Calculated properties

hybrid DFT (HSE06) predicts that BaGe₂LaZn₂ in P-3m1, trigonal has an energy of formation of -0.66 eV per atom.

hybrid DFT (HSE06) predicts that AgSi in P2₁/m, monoclinic has a density of states within about 0.2 eV of the Fermi level of 0.198 states/eV per atom and a mean Fermi velocity of 10.79 10⁵ m/s.

hybrid DFT (HSE06) gives ZnAl2B6 in P6/mmm a calculated band gap of 0.00 eV.

DFT-PBEsol predicts that Ag₂GaGeSr in I4mm, tetragonal has a density of states within about 0.2 eV of the Fermi level of 0.396 states/eV per atom, a shear modulus (Hill average) of 28.42 GPa, a Young's modulus (Hill average) of 74.97 GPa, an elastic constant C11 of 119.8 GPa, an elastic constant C12 of 22.64 GPa and an elastic constant C13 of 58.51 GPa.